Calculated properties

compound; space group; case; measured; functional; remark; result
Zr2Ti2NbN5; Immm; -; -; PBEsol; -; "a-axis lattice constant 3.099 angstrom; lattice constant b 4.406 angstrom; lattice constant c 15.51 angstrom; density 6.918 g/cm3; average nearest-neighbor distance ⟨d_NN⟩ 2.168 angstrom; shortest interatomic distance 2.147 angstrom"
orthorhombic GeS; Pnma; I substituting for S, 1 in 16; undoped GeS (orthorhombic, Pnma): band gap 1.65 eV (direct); r2SCAN+rVV10; -; "calculated max. energy gap near E_F 1.174 eV; calculated electronic gap between occupied and empty levels 0.000 eV"
MoRu; Pm-3m; (110) surface, 11.0 Å film; -; PBE; doubtful: the cells may differ in a second way, such as a distortion that only some of them made, so their differences needn't come from the stated change; E_surf 1.49 J/m²
WSiGe(010); Pmmn; 12.1 Å film; -; LDA; -; mean density of states in a window of roughly ±0.2 eV centred on E_F 0.662 states/eV per atom
W2TiSe3Te3; -; two-dimensional structure; -; HSEsol; -; calculated band-gap energy 0.00 eV
TiS2; P-3m1; neutral Ti interstitial, 27-atom cell; -; PBE; -; mean density of states in a window of roughly ±0.4 eV centred on E_F 0.394 states/eV per atom
TaSiC2; P3m1; neutral Si vacancy (site 1 of 3), 36-atom cell; -; PBE; -; "average outward breathing displacement of the defect's nearest neighbours 0.359 angstrom; maximum atomic displacement in the host lattice 0.430 angstrom"
ZnCu(11-20); R-3m; 5.3 Å film; -; r2SCAN; -; mean density of states in a window of roughly ±0.2 eV centred on E_F 0.311 states/eV per atom